* vapor-phase conversion of SiH₂I₂ and BCl₃ into SiHClI₂ and BHCl₂ by exchange of ligands: ωB97X-D3(BJ) Si-H distance (reacting bond in the first reactant) 1.48 Å, Si-H Mayer bond order (reacting bond in the first reactant) 0.94, Hirshfeld charge on the Si in the first reactant 0.24 e, B-Cl distance (reacting bond in the second reactant) 1.74 Å, B-Cl Mayer bond order (reacting bond in the second reactant) 1.33, Hirshfeld charge on the B in the second reactant 0.16 e
* amorphous In-Ga oxide (In:Ga = 3:1), O atom (neighbours Ga at 1.86 Å (which has 4 O), In at 2.07 Å (6 O), In at 2.09 Å (6 O); 2.92 Å from the defect) at an O vacancy (charge +2; the missing O was bonded to 4 In; nearest metals In at 2.5 Å, In at 2.6 Å, In at 2.7 Å, In at 2.8 Å and Ga at 2.9 Å), 1 eV broadening, energy scale calibrated to ZnO's measured peak: LAK with a full core hole on r2SCAN geometries (remark: not checked against measurements; a learned potential made the glass) peak cross-section of the O K-edge absorption (1st of 2 peaks) 0.96 Mb, peak cross-section of the O K-edge absorption (2nd of 2 peaks) 0.68 Mb
* single Ru atom adsorbed on the Ir(111) surface at 1/4 ML O coverage: r2SCAN+rVV10 (remark: this method missed its lab check on metal adatoms; a lower site may have been missed; the adatom is metastable, as it's lower once it enters or rearranges the surface; the added element's arrangement is assumed) adsorption energy from the free atom (negative if bound) -5.341 eV
* CH₃CH₂I(ads) → CH₂CH₂I(ads) + H(ads) on Ru(0001) at a PhEt precoverage of 1.3 nm⁻², 1.59 nm² cell, PhEt: ethylbenzene: harmonic transition-state theory on optB88-vdW//rev-vdW-DF2 (remark: the same calculation in rev-vdW-DF2 missed its lab check on clean surfaces' barriers; any barrier to entering the layer is left out; may be too fast, as any rise to the separated fragments isn't counted; a reactant or product has no intact minimum; further bonds break past the saddle) log10 of the reaction probability per collision from the gas (300 °C, if the layer doesn't block it) 0.0
* beta-Ga₂O₃ (C2/m) containing 3.2×10²¹ iodine atoms per cubic centimeter in place of 5.56% of its oxygen atoms, periodic neutral doping, site next to 3 Ga atoms (1 tetrahedral), host r2SCAN lattice, without spin-orbit coupling: r²SCAN (remark: not checked against measurements; the valence band edge is ill-defined) calculated mean energy of the I p level in the gap (above the valence band edge) 0.64 eV, calculated bottom of the I p level in the gap (above the valence band edge) -0.03 eV, calculated top of the I p level in the gap (above the valence band edge) 1.10 eV, filling of the I p level in the gap 100 %, share on I of the I p level in the gap 39 %
* Zn/Zr co-substituted wurtzite GaN with cation-site fractions of 16.7% Zn and 16.7% Zr, (0001) layer under equibiaxial strain of 0%, one Ga₃₂Zn₈Zr₈N₄₈ special quasi-random cell, domain-wall-free polarity inversion through the h-BN-like layered structure: r2SCAN+rVV10 volume per cation site (at the transition state) 23.15 Å³, c/a ratio (at the transition state) 1.534, calculated band gap (at the transition state) 1.8 eV
* Ta(110) with 0.8 Cl per nm² on its terrace, etch step *TaCl + *Cl → TaCl2(g) (the Ta is an adatom, and takes Cl from the terrace), 1.23 nm² cell: transition-state theory on rev-vdW-DF2//r2SCAN+rVV10 (remark: not checked against measurements; a higher saddle may lie on the way; its electronic state is in doubt; the products lie above the transition state) log10 of the rate constant of crossing the barrier in s⁻¹ (25 °C) 8.4, log10 of the rate constant of crossing the barrier in s⁻¹ (250 °C) 10.2, log10 of the rate constant of crossing the barrier in s⁻¹ (600 °C) 11.1
* otherwise H-terminated Ge(001)-(2×1), reaction NH3(g) → NH2* + H* (dissociative adsorption; NH2 goes to the Ge atom and H to the Sn atom) at the two atoms of one dimer (bare Ge and bare Sn), 2.56 nm² surface cell: r2SCAN+rVV10 N-Ge distance at the transition state (a bond that the reaction forms) 1.95 Å, H-Sn distance at the transition state (a bond that the reaction forms) 1.91 Å, N-H distance at the transition state (a bond that the reaction breaks) 1.64 Å, lower bound on the transition state's imaginary frequency 1100 cm-1
* Li substituted at the Ru position in non-crystalline Ru₅₀Zr₅₀, sample mean, one value per site: RPBE on r2SCAN geometries (remark: not checked against measurements; a learned potential made the glass; some hops end in hardly any well; sites were chosen for an easy hop of the host's atom) barrier to hop into a neighbouring Ru vacancy 0.53 eV
* reaction MoH2Cp2* → MoH2(Cp)* + (Cp)* on Mo(110) precovered with 1.1 (Cp) per nm², surface cell area 1.75 nm²: RPBE//rev-vdW-DF2 (remark: the clean surface was searched harder than the layer) energy of the transition state less that on the clean surface, both relative to the gas 0.45 eV
* amorphous Ga-Zn oxide (Ga:Zn = 2:1), Ga atom (bonded to 4 O at 1.80 to 1.89 Å), defect-free, quenched sample 4: LAK on r2SCAN geometries (remark: such values missed their lab check; a learned potential made the glass; the sign means little, as η is near 1) quadrupole coupling C_Q of ⁷¹Ga -13.3 MHz
* amorphous oxide of In and Ga in the atomic ratio 1:5, H atom (neighbours Ga at 1.58 Å (which has 3 O), Ga at 2.19 Å (5 O); nearest O at 2.62 and 2.66 Å) at an O vacancy holding one H (charge -1; as H on metal; the missing O was bonded to 3 Ga; nearest metals Ga at 2.0 Å, Ga at 2.2 Å, Ga at 2.2 Å, Ga at 3.4 Å and In at 3.5 Å): r²SCAN (remark: such values missed their lab check, which had only other elements; a learned potential made the glass; it may ionize in a larger cell; metals trap two of the electrons, and in HSE06 such forms are almost never as stable as charge +1) quadrupole coupling C_Q of ²H 0.082 MHz, field-gradient asymmetry η 0.08